Calculated properties

According to PBE, PtNiGeSi (Pm) (-2% biaxial strain in the (010) plane) has a longest Ni bond length in the first coordination shell of 2.900 Å and a strain perpendicular to the (010) plane of 2.367 %.

At the PBEsol level, MnFe2Pd4Ni5 (Pmm2) shows a longest Ni bond length in the first coordination shell of 2.687 Å.